Task: estimate the one-shot HSE06 on r2SCAN+rVV10 orbitals and geometries result for a free-standing (001) slab of monoclinic (P21/c) HfO2 with 6 cation layers (H2O adsorbed on both faces, 3 per 26 Å² on each) (remark: the same calculation in r2SCAN+rVV10 missed its lab check).
Answer: surface energy (mean of both faces, relative to the crystal and free H2O at 0 K) -0.29 J/m² and ΔE per adsorbed H2O with respect to the clean film (negative when adsorption is favored) -1.045 eV